Computed values

perfect crystal of bcc Mo, T = 0 K, pulled ⊥ (310), fixed transverse lattice, no shear, minimal cell (no slip possible), σ > 0 in tension by r2SCAN meta-GGA -> normal stress σn (ε = 18%) 41.1 GPa, normal stress σn (ε = 21%) 41.7 GPa, normal stress σn (ε = 24%) 42.1 GPa, normal stress σn (ε = 27%) 42.4 GPa, normal stress σn (ε = 27.75%) 42.4 GPa, normal stress σn (ε = 28.5%) 42.3 GPa
Σ5 (210)[001] symmetric tilt grain boundary in fcc Cu, 30-site bicrystal, 3.6 Å wide at its narrowest, GBs every 12 Å, 450 eV basis cutoff, strained along the GB normal at 0 K with lateral lattice constants fixed, ε = 0 at the pristine bicrystal length, positive = tensile by DFT (PBEsol) -> normal stress σn (ε = 18%) 20.2 GPa, normal stress σn (ε = 21%) 21.4 GPa
interstitial B at the Σ9 (114)[1-10] symmetric tilt grain boundary in bcc W, one B atom per 0.21 nm² of boundary, pulled along its normal at 0 K with the lateral lattice held, 34-site bicrystal 4.5 Å across at its narrowest with boundaries 13 Å apart, strain counted from the clean bicrystal's length, tension positive by r2SCAN meta-GGA (remark: not fully relaxed) -> normal stress σn (ε = 19.5%) 31.1 GPa, normal stress σn (ε = 21%) 28.7 GPa
the Σ3 (111)[1-10] symmetric tilt grain boundary in fcc Ir, pulled along its normal at 0 K with the lateral lattice held, 12-site bicrystal 2.7 Å across at its narrowest with boundaries 13 Å apart, 450 eV cutoff, strain counted from the clean bicrystal's length, tension positive by RPBE (remark: not fully relaxed) -> normal stress σn (ε = 12.75%) 28.4 GPa, normal stress σn (ε = 13.5%) 26.3 GPa, normal stress σn (ε = 15%) 24.8 GPa
perfect crystal of C11b WSi2, T = 0 K, pulled ⊥ (101), fixed transverse lattice, no shear, minimal cell (no slip possible), σ > 0 in tension by r2SCAN meta-GGA -> normal stress σn (ε = 18%) 44.0 GPa, normal stress σn (ε = 21%) 45.2 GPa, normal stress σn (ε = 24%) 45.6 GPa, normal stress σn (ε = 24.75%) 45.5 GPa, normal stress σn (ε = 25.5%) 45.3 GPa, normal stress σn (ε = 27%) 44.7 GPa
Σ5 (210)[001] symmetric tilt grain boundary in fcc Al, 32-site bicrystal, 4.0 Å wide at its narrowest, GBs every 15 Å, 450 eV basis cutoff, strained along the GB normal at 0 K with lateral lattice constants fixed, ε = 0 at the pristine bicrystal length, positive = tensile by RPBE -> normal stress σn (ε = 0%) 0.1 GPa, normal stress σn (ε = 3%) 2.7 GPa, normal stress σn (ε = 6%) 4.9 GPa, normal stress σn (ε = 9%) 6.7 GPa, normal stress σn (ε = 12%) 7.5 GPa, normal stress σn (ε = 15%) 8.2 GPa
Zr substituting for Al at the Σ9 (221)[1-10] symmetric tilt grain boundary in CsCl-type NiAl, 1 Zr/(0.25 nm² GB), tension ⊥ GB, T = 0 K, fixed lateral cell, 56-site bicrystal, min. width 4.0 Å, GB–GB distance 14 Å, ε vs. clean bicrystal length, tension > 0 by r2SCAN meta-GGA (remark: a lower structure of the boundary may exist; a rearranged structure's, as it has already given way in part) -> normal stress σn (ε = 18%) 20.7 GPa, normal stress σn (ε = 21%) 21.8 GPa, normal stress σn (ε = 22.5%) 21.9 GPa
the Σ5 (310)[001] symmetric tilt grain boundary in fcc Ag, pulled along its normal at 0 K with the lateral lattice held, 40-site bicrystal 4.1 Å across at its narrowest with boundaries 13 Å apart, 450 eV cutoff, strain counted from the clean bicrystal's length, tension positive by DFT (PBEsol) -> normal stress σn (ε = 0%) 0.7 GPa, normal stress σn (ε = 3%) 4.1 GPa, normal stress σn (ε = 6%) 6.6 GPa, normal stress σn (ε = 9%) 8.6 GPa, normal stress σn (ε = 12%) 10.3 GPa, normal stress σn (ε = 13.5%) 11.0 GPa